Task: estimate the harmonic transition-state theory on optB88-vdW//rev-vdW-DF2 result for the reaction SiH2I2* → SiH2I* + I* on Si-terminated IrSi(011) (axes b < a < c) precovered with 7.6 Si per nm² (1.57 nm² cell) (remark: the same calculation in rev-vdW-DF2 missed its lab check on clean surfaces' barriers; DFT didn't follow the whole path).
Answer: log10 k_fwd (s⁻¹) at 200 °C 11.1, log10 k_fwd (s⁻¹) at 300 °C 11.3, log10 k_fwd (s⁻¹) at 400 °C 11.5 and reactive sticking coefficient at 300 °C (log10) -0.2